Calculated properties

(11-20)-oriented LuScNi<sub>2</sub>Sb<sub>2</sub> surface (space group R3m), 4.3-Å-thick slab by DFT-PBEsol → surface energy per unit area 1.4 J m-2
(001)-oriented Ca<sub>2</sub>Bi surface (space group I4/mmm), 8.5-Å-thick slab by PW91 (remark: doubtful: it includes the strain energy of another functional's geometry) → surface energy per unit area 0.4 J m-2
NbAsP (space group C2/m), (100) surface, 12.1 Å film by MACE-MPA-0 (machine-learned potential) → surface energy per unit area 1.4 J m-2
Cd3SeS2 (space group Cmc21), (110) surface, 6.3 Å film by DFT (r2SCAN) → surface energy per unit area 0.4 J m-2